Simulation summary

* Zr<sub>3</sub>Ga<sub>2</sub>(100) surface (space group #127), thickness t = 11.0 Å: DFT-LDA (remark: doubtful: it includes the strain energy of another functional's geometry) surface energy per unit area 2.31 J/m^2
* CuAlTe<sub>2</sub> (space group #166), Pb substitutional on Cu (PbCu), sublattice concentration 1/7: GGA-PBEsol (remark: doubtful) density of states N(E) averaged over approximately E<sub>F</sub> ± 0.4 eV 0.328 states/eV per atom
* ZnCdSnO<sub>4</sub> (space group #26): GGA-PBEsol (remark: doubtful) hole effective mass m<sub>h</sub>* harmonically averaged over directions 1.812 m_e
* LiBC<sub>5</sub> (space group #38): r²SCAN density of states N(E) averaged over approximately E<sub>F</sub> ± 0.2 eV 0.021 states/eV per atom
* γ-brass Ag<sub>5</sub>Zn<sub>8</sub>, Cd substitutional on Zn (CdZn) (12-fold site), sublattice concentration 1/16: GGA-PBEsol lattice parameter along the a axis 9.275 Å, average of the 12 shortest interatomic distances from the doping site 2.874 Å, relative variation of the volume per atom 1.565 %
* MnFePdNi(110) surface (space group #99), thickness t = 5.7 Å: r²SCAN density of states N(E) averaged over approximately E<sub>F</sub> ± 0.2 eV 0.578 states/eV per atom, degree of spin polarisation around E<sub>F</sub> -47.97 %, largest on-site spin moment 4.176 Bohr magnetons
* alpha-LiBi(110) surface, thickness t = 4.7 Å: WC (remark: doubtful: it includes the strain energy of another functional's geometry) surface energy per unit area 0.46 J/m^2
* BaSr<sub>3</sub>Sn<sub>4</sub>O<sub>8</sub> (space group #1): HSE06@PBE computed energy band gap 2.47 eV
* TiNbO<sub>4</sub>(001) surface (space group #14), thickness t = 5.1 Å: GGA-PBE (remark: doubtful) largest on-site spin moment 0.348 Bohr magnetons
* Mn<sub>2</sub>PAsS<sub>6</sub>, neutral Mn vacancy (VMn) in a sheet, 30-atom cell, μ<sub>i</sub> = μ<sub>i</sub>(pure element): GGA-PBE E<sub>form</sub> 1.07 eV
* Si<sub>2</sub>GeN<sub>4</sub>(010) surface (space group #11), thickness t = 7.4 Å: PBE+D3(BJ) (remark: doubtful: it includes the strain energy of another functional's geometry) surface energy per unit area 2.74 J/m^2
* In4GaAs5 (space group Cm), Cd substituting for In (site 4 of 4), 1 in 12: GGA-PBEsol (remark: doubtful) substitution energy 0.73 eV
* ordered Sc<sub>0.5</sub>In<sub>0.5</sub>N (space group #166), neutral In vacancy (VIn), supercell size: 28 atoms: GGA-PBE (remark: doubtful) total spin moment per cell 0.274 Bohr magnetons, largest on-site spin moment 0.034 Bohr magnetons
* ordered BiBr<sub>1.5</sub>Cl<sub>1.5</sub>, ultrathin sheet: optB88-vdW (remark: doubtful) E<sub>vac</sub> − E<sub>VBM</sub> 7.70 eV
* Lu<sub>8</sub>Te (space group #189): r²SCAN E<sub>f</sub> -0.33 eV/atom
* TiB (space group #62), Hf substitutional on Ti (HfTi), with 6.25% hafnium: optB88-vdW density of states N(E) averaged over approximately E<sub>F</sub> ± 0.4 eV 0.538 states/eV per atom
* HfSTe (space group #156), ultrathin sheet, number of layers: 1: DFT-LDA (remark: doubtful: it includes the strain energy of another functional's geometry) E<sub>f</sub> -1.18 eV/atom
* BeZnSTe (space group Cm), (010) surface, 3.9 Å film: GGA-PBEsol E<sub>vac</sub> − E<sub>VBM</sub> 5.90 eV
* MgCdZnO<sub>3</sub> (space group #156), Bi substitutional on Mg (BiMg), biaxial ε<sub>∥</sub> = -1% on (0001), doping level 1/4: PBE+D3(BJ) (remark: doubtful: it includes the strain energy of another functional's geometry) substitution energy 6.18 eV
* ordered Ge<sub>1.5</sub>Si<sub>1.5</sub>N<sub>4</sub> (space group #6), neutral Si vacancy (VSi) (site 3 of 3), supercell size: 28 atoms: GGA-PBE largest on-site spin moment 0.863 Bohr magnetons
* W3S4Se2 (space group Cm): PBE+D3(BJ) hole effective mass m<sub>h</sub>* harmonically averaged over directions 0.680 m_e
* Ga2GeSe (space group R3m), Sn substituting for Ga (next to 3 Ge and 1 Se), 1 in 32: PBE+D3(BJ) density of states N(E) averaged over approximately E<sub>F</sub> ± 0.4 eV 0.165 states/eV per atom
* wolframite-type ScTaO<sub>4</sub>: GGA-PBEsol volumetric mass density 6.946 g/cm^3, average nearest-neighbour interatomic distance 1.954 Å, lattice parameter along the a axis 4.797 Å, unit cell dimension b 5.671 Å, lattice parameter c 5.097 Å, cell angle beta (conventional cell) 91.42 deg
* In<sub>3</sub>Al<sub>2</sub>As<sub>4</sub>Sb (space group #8): PET-OMat-S (machine-learned potential) isotropic shear modulus μ (Hill approximation) 28.09 GPa, modulus of elasticity (Hill average) 71.32 GPa, VRH Poisson's ratio 0.270, empirical-model Hv 4.241 GPa, polycrystalline longitudinal elastic wave velocity v<sub>l</sub> 4.304 km s⁻¹, S-wave velocity of the polycrystalline material 2.417 km s⁻¹
* Li<sub>2</sub>MgPb (space group #194), neutral Mg vacancy (VMg), 24-atom cell, μ<sub>i</sub> = μ<sub>i</sub>(pure element): PBE+D3 (remark: doubtful: it includes the strain energy of another functional's geometry) E<sub>form</sub> 0.99 eV
* Ge7Si (space group R3m), As substituting for Ge (site 2 of 7), 3.57% As: GGA-PBEsol lattice parameter along the a axis 4.004 Å, lattice parameter c 39.09 Å, average of the 4 shortest interatomic distances from the doping site 2.489 Å, relative variation of the volume per atom 1.071 %
* ordered Sn<sub>0.5</sub>Si<sub>0.5</sub>O<sub>2</sub>(010) surface (space group #18), thickness t = 4.9 Å: GGA-PBEsol CBM depth below vacuum 5.18 eV
* TiTaAl4 (space group Amm2), neutral Al vacancy (site 2 of 4), 36-atom cell, from the pure elements: GGA-PBE (remark: doubtful: it includes the strain energy of another functional's geometry) E<sub>form</sub> 1.54 eV
* beta-NaAlO<sub>2</sub>(010) surface, thickness t = 3.5 Å: PET-OMat-S (machine-learned potential) surface energy per unit area 1.36 J/m^2
* zincblende AlP: LAK mean atomic volume 20.8 Å3/atom
* K2AgTaS4 (space group Fddd), (010) surface, 10.1 Å film: GGA-PBE E<sub>vac</sub> − E<sub>VBM</sub> 5.05 eV
* β-Ge<sub>3</sub>N<sub>4</sub> (space group #176): GGA-PBE mean atomic volume 12.7 Å3/atom